r2SCAN meta-GGA gives Zr₂RuGe [P2₁/m, No. 11] an average distance from the Ru site to its 9 nearest neighbors of 2.776 Å.